First-principles data

1. cubic antiperovskite Li3SeF: PBEsol ΔE_f -1.9 eV per atom
2. calcium beryllium zinc oxide CaBeZn2O4 (space group I-42m, #121): r2SCAN (remark: doubtful: it relaxed to a cell whose proportions differ from the given one's by over 8%) ΔE_f -2.3 eV per atom